HSE06 predicts that Ru₂EuSi₂ (I4/mmm) has a calculated band gap of 0.00 eV.
GW (G0W0 from r2SCAN) gives a two-dimensional (2D) nanosheet of BSe (boron monoselenide) (Fmm2) (1 monolayer) a calculated band gap of 4.27 eV.